First-principles data

* interstitial Fe near the interface of SiO2 on Si(001) (model 2), 1.5 Å into the Si from interface 1, bonded to 4 O at charge +2, bonded to 6 Si at charge -2, Fermi level at the VBM of Si, against bcc Fe: r²SCAN (remark: one site in one model; includes a wider rearrangement of the stack; the defect moves or rebonds away from this site; a charge may be bound only by the small cell; not checked against measurements) defect formation energy in charge state +1 1.87 eV
* cubic CdSe (space group F-43m), under (111)[11-2] shear, all other stress components relaxed: RPBE shear force per unit deformed area at 42% shear strain 2.36 GPa, shear force per unit deformed area at 45.5% shear strain 2.47 GPa, shear force per unit deformed area at 49% shear strain 2.53 GPa, shear force per unit deformed area at 52.5% shear strain 2.56 GPa, shear force per unit deformed area at 54.2% shear strain 2.54 GPa, shear force per unit deformed area at 56% shear strain 2.46 GPa
* reaction (MeCp)* → cyclo[C(CH2)CHCHCHCH]* + H* on Si-terminated ZrSi2(021) (axes c < a < b): r2SCAN+rVV10//rev-vdW-DF2 (remark: the same calculation in rev-vdW-DF2 missed its lab check) barrier height from the adsorbed reactant to the transition state 1.10 eV
* gas-phase ligand-exchange reaction GeH4 + Al(C2H5)3 → GeH3CH2CH3 + AlH(C2H5)2: PBE0-D3(BJ)//ωB97X-D3(BJ) (remark: not checked against measurements) heat of reaction ΔH at 298 K 8.7 kJ/mol
* Ge, S_Ge-Al_Ge associate, at the measured lattice, charge 0, spin 1/2, about C3v symmetry, nucleus: Ge with 4 Ge at 2.45 Å, 7.92 Å from the atom with the most spin, mean of 6 alike: HSE06 (remark: the cell is far too small for this state; sensitive to the k-mesh; the isotropic part lacks core polarization) ⁷³Ge principal hyperfine coupling constant of smallest magnitude -10.9 MHz, germanium-73 hyperfine tensor eigenvalue with the middle absolute value -11.1 MHz, ⁷³Ge principal hyperfine coupling constant (largest in magnitude) -11.7 MHz
* amorphous In2O3 (a-In2O3), In atom (bonded to 6 O at 2.12 to 2.23 Å) (the higher in coupling of 2 such), quenched sample no. 6, free of defects: LAK on r2SCAN geometries (remark: such values missed their lab check, which had only other elements; a learned potential made the glass) QCC C_Q for In-115 95 MHz
* hydroxylated α-Al2O3(0001), with 15.3 bridging OH per nm², gain peak (mostly the C-O stretch of CO bonded to Ru) in the infrared difference spectrum (after less before, reacting groups only, field normal to the surface, 20 cm-1 line width) of the step Ru(dmbd)(CO)3 → Ru(dmbd)(CO)2* + CO (dmbd = 2,3-dimethylbutadiene), 1.4 nm² cell: r2SCAN+rVV10 (remark: such values missed their lab check in r2SCAN+rVV10; the product may have lower forms) ν̃_harm 2034 1/cm
* clean Ni(111), ordered monolayer of the phosphonic acid C8H19O3P (R-PO(OH)2 → RPO3H* + ½ H2, R = octyl), molecular coverage 3.85 nm⁻², 1 per periodic cell: optB88-vdW on rev-vdW-DF2 geometries (remark: not checked against measurements; noisy by about 0.05 eV) bare-surface work function Φ_0 5.39 eV
* Pca2₁ ZrO2 with 3.12% Be on cation sites, compensated by vacancies on 1.56% of O sites, Zr31BeO63 SQS (one configuration), (001) film strained biaxially by +2%, collective polarization reversal, anions crossing the cation planes, Pbcm-mediated: r2SCAN+rVV10 average volume per cation in the transition-state structure 33.49 Å³, theoretical E_gap (at the transition state) 3.23 eV
* ZnTe (space group F-43m), Al on Zn's site next to a vacancy of Zn, charge -1, Cs symmetry, local vibrational mode: the 3rd highest of 3: HSE06 at r2SCAN's lattice ω_harm (64-site cell, 1 k-point) 296 1/cm
* amorphous InGaZnO4 of low density (5.24 g/cm³), In atom (bonded to 4 O and 1 H; to 5 O without the defect; 1.90 Å from the defect) at an O vacancy with one H 2.3 Å away (charge +1; as H on metal; the missing O was bonded to 1 In, 1 Ga and 1 Zn; the metals nearest to the vacant site are In at 2.1 Å, Zn at 2.4 Å, Ga at 3.3 Å, In at 3.5 Å and Zn at 3.7 Å): r²SCAN (remark: such values missed their lab check, which had only other elements; a learned potential made the glass; includes a lasting rearrangement of the glass; the sign means little, as η is near 1) QCC C_Q for In-115 -205 MHz, electric field gradient asymmetry parameter 0.90
* H(ads) on Al3Ta(110) (Al termination, Cl precoverage 8.6 nm⁻²), supercell area of 1.4 nm²: rev-vdW-DF2 (remark: the surface itself rearranges; the layer rearranges into a lower form than its reference; the layer has a lower arrangement that the search missed; may include a further rebuilding of the surface) net QTAIM charge on the adsorbate -0.76 e, ΔΦ_ads -0.09 eV, wavenumber of the stiffest harmonic adsorbate mode 1592 1/cm
* Ga-site-doped GaN (P63mc, [B]/([B]+[Ga]) = 2.78%, N_B = 1.2×10²¹ cm⁻³), neutral dopants on a regular lattice, r2SCAN cell of the dopant-free crystal, SOC off: r²SCAN (remark: not checked against measurements) number of free charge carriers in the host bands per impurity atom 0.00
* surface step Al(CH3)3(ads) → Al(CH3)2(ads) + CH3(ads) on Al/Rh-terminated RhAl(110) with a preadsorbed Cl coverage of 5.9 nm⁻², supercell area of 1.01 nm²: harmonic transition-state theory on RPBE//rev-vdW-DF2 (remark: the layer rearranges into a higher form than its reference, and a lower one may exist) log₁₀(k_−1/s⁻¹), reverse step, per site with θ = 1 for each reacting adsorbate, T = 300 °C 7.8, common logarithm of the reaction probability per surface collision from the gas phase at 300 °C, layer blocking not included -15.1
* the reaction Al(C2H5)(acac)* → Al(C2H5)* + acac* on Al/Cu-terminated θ-CuAl2(101), acac: acetylacetonate: r2SCAN+rVV10//rev-vdW-DF2 (remark: this method puts whole depositions too far uphill) reaction energy at infinite separation of the adsorbed species 0.65 eV
* W (space group Im-3m), C-O pair (interstitial C and interstitial O), 108-site supercell: PBEsol on rescaled r2SCAN geometries (remark: not checked against measurements; the interaction reaches far, so further shells and periodic images may matter) binding energy E_b in the most energetically favorable arrangement identified (positive values indicate attraction) 0.508 eV
* clean Ir(111), band of the symmetric C-H stretch of CH3 bonded to Pt (3 modes per cell) at the reacting site after the step Pt(MeCp)Me3 → C9H15Pt* + H* (Pt(MeCp)Me3 dissociates at a C-H bond of the ring's methyl), 1.0 nm² surface cell: r2SCAN+rVV10 (remark: the product may have lower forms) average length of the stretching bonds 1.092 Å, longitudinal interatomic force constant (Cartesian IFC) of the bond 30.6 eV/Å²
* cubic Pt (space group Fm-3m), chromium on a platinum site at a coherent twin boundary (CTB) on (111): PBEsol on r2SCAN geometries (remark: not checked against measurements) E_seg at the site nearest the fault plane, negative for binding 0.040 eV, minimum segregation energy among sites near the fault, negative if attractive -0.026 eV
* GaAs (space group F-43m), interstitial F at the Ga core of the perfect 60° dislocation, Burgers vector 1/2⟨110⟩, line along ⟨110⟩, glide plane (111), core structure: glide set, with a 5/7 ring and a single period, one defect per 16.0 Å of line: dielectric-dependent r2SCAN hybrid on r2SCAN geometries (remark: the same calculation in r2SCAN missed its lab check in Si; includes the potential of a charged line, which depends on the cell) segregation energy to the dislocation for charge state -1, sign chosen so that positive means attraction 1.42 eV
* bare NiAl(110), surface Al atom (bonded to 6 Ni and 2 Al, and to Cl of the adsorbate; 0.1 Å above the adsorbate-free surface's top heavy atom; one of 4 alike) beside intact adsorbed NbCl5, coverage 1.08 per nm²: RPBE ΔSCF on r2SCAN+rVV10 geometries (remark: its lab check passed, but had no case like this) XPS chemical shift of Al 2p3/2 from the substrate component 0.38 eV
* Ga–P bond oxidation in Ga(OH)2(H2O)-PH2 (GaP cluster model) by aqueous H2O2, extra explicit H2O: 6, etchant: 1 mol/L, reaction type: multistep oxidation: LC-ωPBE-D3(BJ)/SMD//B3LYP-D4 (remark: this method missed its lab check; the metal has fewer neighbors than in many solids, so may react far more easily than its film; the metal may hold too few waters; ωB97M-V's barriers on metals are below measured ones) ΔG‡(25 °C, largest rise from reactants or any earlier minimum) 116.0 kJ/mol, log10 of the Eyring rate constant per bond (s⁻¹) at 25 °C and 1 M etchant -7.5
* α-cristobalite SiO2(101) with 4.9 single silanols per nm², band of the bend of OH bonded to In and Si (one mode per cell) at the reacting site before the step In-O-H* + HfCl4 → In-O-HfCl3* + HCl (earlier: InMe3 binds at O-H and loses Me as CH4, then H2O replaces the grafted group's Me with OH, releasing CH4 (twice)), 1.6 nm² cell: r2SCAN+rVV10 (remark: not checked against measurements) surface-normal component of the infrared intensity per cell 140 km/mol
* C_O point defect close to the interface of amorphous SiO2 on amorphous InGaZnO4, 6.7 angstroms inside the InGaZnO4 (amorphous) from interface 2: TASK (remark: one site in one model; one charge is only metastable; includes a wider rearrangement of the stack; an unsure charge correction; its depth differs with its charge; the same calculation in HSE06 missed its lab check) thermodynamic charge-state transition energy (+6/+5) measured from the valence band top of amorphous InGaZnO4 3.84 eV
* amorphous indium gallium zinc oxide with an atomic ratio of In:Ga:Zn = 2:1:3, O atom (neighbours Ga at 1.86 Å (which has 4 O), Zn at 1.96 Å (4 O), Zn at 2.05 Å (4 O), In at 2.26 Å (6 O)), quenched structure 3, no defects, broadening of 1 eV, energy axis shifted so the ZnO peak matches experiment: LAK with a full core hole on r2SCAN geometries (remark: not checked against measurements; a learned potential made the glass) O K-edge absorption cross section at the 1st of 3 peaks 1.06 Mb, absolute height of the 2nd of 3 peaks in the oxygen K-edge absorption spectrum 0.88 Mb, O K-edge absorption cross section at the 3rd of 3 peaks 0.57 Mb